Calculated properties

formula, space group, system, functional, remark, result
Ti (titanium), #194, solute Al atoms, optB86b-vdW on r2SCAN geometries, the same calculation in r2SCAN missed its lab check on differences between solutes, "equilibrium activation energy of diffusion by vacancies, from its most stable site 2.97 eV"
tetragonal P42/nmc ZrO2 co-doped with La on 12.5% of cation sites and F on 6.25% of anion sites, -, "zero external stress, random alloy modelled by one Zr28La4O60F4 SQS", PBEsol, "the same calculation in r2SCAN+rVV10 missed its lab check; the tetragonal cell is distorted, and is tetragonal only on average", mean static permittivity (at fixed strain) 37.9; lowest principal static permittivity (at fixed strain) 24.3; middle principal static permittivity (at fixed strain) 42.2; highest principal static permittivity (at fixed strain) 47.2
layered hexagonal (held flat) GaN with Lu on 41.7% of the cation sites, -, "stress-free, one quasi-random Ga28Lu20N48 cell", HSE06 on r2SCAN+rVV10 geometries, not checked against measurements, energy relative to the wurtzite phase 184.8 meV per formula unit
the reaction CH3C(C)OH* → CH2C(C)OH* + H* on Rh(211), -, -, r2SCAN+rVV10//rev-vdW-DF2, not checked against measurements; the slab's lower magnetic state isn't used, reaction energy (each species adsorbed separately) -0.39 eV
a-InGaZnO4 model prepared by cooling at 3 K/ps, -, "Zn atom (bonded to 4 O; 2.94 Å from the defect) at interstitial H (charge -1; as a hydroxyl; nearest metals Ga at 2.4 Å, Zn at 2.5 Å, Zn at 2.9 Å, Zn at 2.9 Å and Ga at 3.1 Å)", r2SCAN, "not checked against measurements; a learned potential made the glass; metals trap two of the electrons, and in HSE06 such forms are almost never as stable as charge +1; without the cell's charged background, about 0.2 eV higher per unit of positive charge; with the core hole its sign may differ", initial-state Zn 1s binding-energy shift (relative to its element's mean in the defect-free film) 0.21 eV; initial-state Zn 1s binding-energy shift (relative to the same atom without the defect) -0.07 eV
the CsCl-type NiAl(110) / 6.9 C atoms per nm² / CsCl-type NiAl(110) junction, -, "listed from the bottom up, close-packed rows parallel", PBEsol + Landauer transport, the same calculation in r2SCAN missed its lab check on sharp joins of pure metals; an idealized interface; a lower structure may exist, specific resistance 0.713 fΩ m²; mean electron reflection probability 42.4 %; Landauer conductance per area 0.5944 ×10¹⁵ S/m²
Cu(110) + 2.8 S/nm² (adsorbed on the bare surface), -, 0.72 nm^2 surface supercell, r2SCAN+rVV10, this method missed its lab check on level shifts, work function 4.94 eV; change in work function from the unmodified surface 0.39 eV
the reaction CH3NHCH2* → CH3NHCH* + H* on Ru(10-11), -, -, rev-vdW-DF2, -, C-H distance in the transition state (breaking bond) 1.57 Å; magnitude of the transition state's imaginary frequency (rigid slab) 913 cm-1; net Bader charge on the adsorbate in the transition state -0.26 e; zero-point correction to the forward barrier -0.13 eV
the gas-phase reaction In(OiPr)3 + HF → InF(OiPr)2 + iPrOH, -, -, PBE0-D3(BJ), not checked against measurements, reaction enthalpy at 298 K -24.2 kJ/mol; reaction entropy at 298 K and 1 bar 50 J/(mol K)
clean (100)-oriented TiN surface, -, "WCl5 adsorbed on a full inhibitor layer of acetic acid (bound by AcOH → C2H3O2* + ½ H2; 5.6 per nm²), simulation cell cross-section 1.78 nm²", transition-state theory on r2SCAN+rVV10, "not checked against measurements; each molecule is taken to wait as the bound ion; the adsorbed precursor is ionized, so this holds only at about one per cell; with estimated vibrations", Arrhenius activation energy of molecular desorption (400 °C) 1.29 eV; log10 of the prefactor of molecular desorption in s⁻¹ (400 °C) 17.0; log10 of the rate constant of molecular desorption in s⁻¹ (250 °C) 4.5; log10 of the rate constant of molecular desorption in s⁻¹ (400 °C) 7.3; log10 of the rate constant of molecular desorption in s⁻¹ (550 °C) 9.0
rhombohedral aluminium fluoride, -, Si substituting for F (Si_F), HSE06, the host's gap may be too narrow, transition level above valence band (+1/0) 7.18 eV; transition level below conduction band (+1/0) 3.36 eV; transition level above valence band (0/-1) 8.33 eV; transition level below conduction band (0/-1) 2.21 eV; transition level above valence band (-1/-2) 9.52 eV; transition level below conduction band (-1/-2) 1.02 eV
"bare Mo(110) versus dried amorphous SiO2, with strained, exposed Si and 1.4 free OH per nm²", -, "initial uptake of MoOCl4 with no inhibitor, at 10 Pa precursor", transition-state theory on rev-vdW-DF2//r2SCAN+rVV10 (no better than guessing on published processes), "this method missed its lab check on sticking probabilities; first steps on ideal surfaces, not a film's selectivity; one patch of a glass that a learned potential made; the limits are for a further step that takes 1 s or no time; the slab has a lower form; this approach missed its lab check on selectivity; uptake on Mo(110) may be too high; uptake on dried SiO2 may be too high", lower limit of log10 of the uptake rate on Mo(110) over that on dried SiO2 (550 °C) 0.0; upper limit of log10 of the uptake rate on Mo(110) over that on dried SiO2 (550 °C) 1.2